Simulation summary

- Pd3Ir2PtGe3 (Pm): PBEsol volume per atom 15 Å³/atom
- Ba2O6SnTi (Fm-3m), gallium atom occupying a tin lattice site (Ga_Sn), 1 in 4: PET-MAD-S 1.6+D3(BJ) (machine-learned potential) substitution energy E_sub 1.1 eV